DFT results

Task: estimate the HSE result for a Si atom (bonded to 1 P at 2.34 Å, 2 Si at 2.35 to 2.36 Å and 1 Ge at 2.45 Å; bonded to the added P; 0.8 Å into the Si0.75Ge0.25 from the interface) at a Si dangling bond (backed by two O and one Si) with P in place of the Si (charge 0; 1.5 Å into the amorphous SiO2 from the interface) in a stack of SiO2/strained-Si0.75Ge0.25(110) (in-plane lattice constant of Si) (remark: one small model of the interface).
Answer: intrinsic-atomic-orbital (IAO) charge of Si (ground state) -0.11 e

Task: estimate the rev-vdW-DF2 result for the band of the antisymmetric C-H stretch of CH3 bonded to N (2 modes per cell) at the reacting site after the step SiMe3(NMe2) → SiMe3* + NMe2* on clean Rh(111) (cell area 1.0 nm²) (remark: such values missed their lab check in r2SCAN+rVV10; the product may have lower forms).
Answer: harmonic wavenumber (intensity-weighted mean) 2957 cm-1

Q: What does rev-vdW-DF2 give for an ordered monolayer of the amine C6H7N (R-NH2 → RNH2*, R = phenyl) on clean (100) facet of MgO (remark: this kind of calculation missed its lab check; at one density or more, not every molecule is bonded to the surface)?
A: The packing density with the lowest energy per molecule (out of 3.25, 3.79 and 4.55) is 3.25 molecules/nm².

Q: What does rev-vdW-DF2//r2SCAN+rVV10 give for trisilylamine adsorbed on bare hexagonal La2O3(0001) (molecular adsorption, coverage 0.83 nm⁻²) (remark: not checked against measurements)?
A: The adsorption energy (negative if bound) is -0.90 eV.

Q: What does transition-state theory on ωB97M-V//r2SCAN+rVV10 give for the reaction O-H* + Si2Cl6 → O-Si(SiCl3)Cl2* + HCl (first ligand exchange; SiCl3 = trichlorosilyl) on amorphous InGaZnO4 with 6.9 OH/nm² (1.16 nm² surface cell) (remark: r2SCAN+rVV10 missed its lab check on barriers; a barrierless path may exist; a higher saddle may lie on the way; a lower path may exist; a more strongly bound state lies off this path; one patch of a glass that a learned potential made)?
A: The log10 of the rate constant of crossing the barrier in s⁻¹ (from the adsorbed state, 100 °C) is 2.7, the log10 of the rate constant of crossing the barrier in s⁻¹ (from the adsorbed state, 200 °C) is 4.9, the log10 of the rate constant of crossing the barrier in s⁻¹ (from the adsorbed state, 300 °C) is 6.3 and the log10 of the rate constant of crossing the barrier in s⁻¹ (from the adsorbed state, 400 °C) is 7.3.

Task: estimate the HSE result for the Si_Hf–Sn_Hf center in monoclinic hafnia [P21/c] (charge +1, spin 1/2, about C1 symmetry, nucleus: O with 1 O at 2.14 Å and 3 Hf at 2.14 to 2.18 Å, with the most spin).
Answer: principal ¹⁷O hyperfine value (smallest in size) 18.8 MHz, principal ¹⁷O hyperfine value (middle in size) 19.9 MHz, principal ¹⁷O hyperfine value (largest in size) -274 MHz and core-polarization part of the isotropic ¹⁷O hyperfine coupling 84.0 MHz

Task: estimate the ωB97M-V/SMD//B3LYP-D4 result for the aqueous cleavage of the Si-Sb bond of SiH2(OH)-SbH2 (a cluster model of antimony-doped silicon) by OH⁻ with N(CH3)4⁺ (with 3 extra waters treated explicitly, 1 mol L⁻¹ preassembled etchant, direct pathway involving no adduct) (remark: this method missed its lab check).
Answer: electronic energy of the reactant complex relative to the separated reactants -78.8 kJ/mol, electronic energy of the first transition state relative to the separated reactants (Si-O forms, Si-Sb breaks and 2 H transfers) -20.8 kJ/mol, electronic energy of the intermediate relative to the separated reactants (with the bond broken and a new group on the center) -114.6 kJ/mol, electronic energy of the second transition state relative to the separated reactants (H transfer) -80.2 kJ/mol and electronic energy of the product complex relative to the separated reactants -137.3 kJ/mol

Task: estimate the rev-vdW-DF2 result for an individual Fe atom on an uncovered GaN(10-10) substrate (unreacted on the surface) (remark: the same calculation in r2SCAN+rVV10 missed its lab check; the intact adatom is only metastable).
Answer: binding energy against the free atom (positive if bound) 2.64 eV

Q: What does r2SCAN+rVV10 give for the reaction HCl(g) → Cl* + H* (dissociative adsorption; Cl goes to the In adatom and H to the N rest atom) at an adatom and the nearest rest atom (bare In and bare N) on clean (2×2)-reconstructed InN(000-1) with indium adatoms (1.30 nm² surface cell) (remark: this method missed its lab check on barriers; no saddle was found)?
A: The activation barrier (from the start of the path) is 0.00 eV.

Task: estimate the r2SCAN ΔSCF on r2SCAN+rVV10 geometries result for a C atom (in C9H17N2Zr; bonded to H, 2 C and Zr; one of 5 alike) of the adsorbed product of the step O-H* + ZrCp(NMe2)3 → O-Zr(C5H5)(NMe2)2* + HNMe2 on hydroxylated β-Ga2O3(010), with 5.8 terminal OH and 5.8 bridging OH per nm² (coverage 0.73 per nm²) (remark: not checked against measurements; the product may have lower forms).
Answer: core-level C 1s binding-energy shift (relative to C bonded to H, 2 C and Zr in gaseous ZrCp(NMe2)3) -0.27 eV, initial-state part of the C 1s shift (relative to C bonded to H, 2 C and Zr in gaseous ZrCp(NMe2)3) 0.69 eV and final-state (screening) part of the C 1s shift (relative to C bonded to H, 2 C and Zr in gaseous ZrCp(NMe2)3) -0.96 eV

Task: estimate the r²SCAN result for cleavage on the (10-10) plane of ZnS [P63mc] (wurtzite structure, cut between atomic planes 2.20 Å apart, with Zn and S outermost on both sides) (remark: on a k-mesh that may miss the band edges).
Answer: computed band gap (at a rigid opening of 0.15 Å) 2.72 eV, computed band gap (at a rigid opening of 0.3 Å) 2.66 eV, computed band gap (at a rigid opening of 0.45 Å) 2.59 eV, computed band gap (at a rigid opening of 0.6 Å) 2.51 eV, computed band gap (at a rigid opening of 0.8 Å) 2.40 eV and computed band gap (at a rigid opening of 1.05 Å) 2.26 eV

Q: What does r2SCAN+rVV10//rev-vdW-DF2 give for the bond scission step SiH2I2* → SiHI2* + H* on the Ni/Si-terminated (111) facet of NiSi decorated with Ni adatoms at 7.8 nm⁻² (surface cell area 1.16 nm²) (remark: the same calculation in rev-vdW-DF2 missed its lab check on clean surfaces' barriers; the path may rise further; only an estimate, as no saddle converged; further bonds break past the saddle; the top lies below the separated reactants or products)?
A: The energy of the transition state relative to the gas-phase reactant is -4.21 eV.

Q: What does r2SCAN+rVV10//rev-vdW-DF2 give for BH3 on the (321) surface of molybdenum precovered with 6.3 iodine atoms per nm² (surface cell area 1.11 nm²) (remark: the same calculation in rev-vdW-DF2 missed its lab check on clean surfaces)?
A: The adsorption energy (negative if bound) is -2.45 eV and the change in adsorption energy from the clean surface (positive if weaker) is 0.67 eV.

Task: estimate the PBEsol on HSE06 geometries result for Mn on Ge's site in rutile GeO2 [P42/mnm] (charge 0, spin 3/2, about D2h symmetry, nucleus: O with 3 Ge at 1.87 to 1.91 Å, 3.45 Å from the atom with the most spin, mean of 4 alike).
Answer: isotropic ¹⁷O hyperfine coupling a -1.91 MHz, axial ¹⁷O hyperfine coupling b (A∥ = a + 2b) -0.40 MHz, quadrupole coupling eQVzz/h of ¹⁷O 7.78 MHz and net spin on the atom (in its Voronoi cell) 0.007 electrons

Task: estimate the HSE06 on r2SCAN geometries result for a Ga atom (bonded to 4 O at 1.79 to 1.99 Å) in amorphous GaZnO_x (Ga/Zn = 2/1) (defect-free, melt-quenched sample 4) (remark: such values missed their lab check; a learned potential made the glass).
Answer: quadrupole coupling C_Q of ⁷¹Ga -32.4 MHz

Q: What does HSE give for the S_N–Vac_N center in wurtzite aluminum nitride (charge +1, spin 1/2, about C1 symmetry, nucleus: Al with 4 N at 1.88 to 1.89 Å, 6.02 Å from the atom with the most spin)?
A: The quadrupole coupling eQVzz/h of ²⁷Al is 2.30 MHz, the field-gradient asymmetry η is 0.40, the net spin on the atom (in its Voronoi cell) is 0.007 electrons, the net s spin on the atom (in its PAW sphere) is 0.002 electrons, the net p spin on the atom (in its PAW sphere) is 0.003 electrons and the net d spin on the atom (in its PAW sphere) is 0.001 electrons.